First-principles data

InSb (F-43m), in shear on (111) along [1-10], other stresses relaxed
functional: r2SCAN
minimum In–Sb distance at maximum stress among atoms that are neighbors in the unstrained crystal: 2.82 Å
longest In-Sb distance at maximum stress among pairs that are neighbours in the undeformed lattice: 2.91 Å